[HSE06] InAu2Sb (Pmmm) (remark: doubtful: it includes the strain energy of another functional's geometry): formation energy = -0.07 eV/atom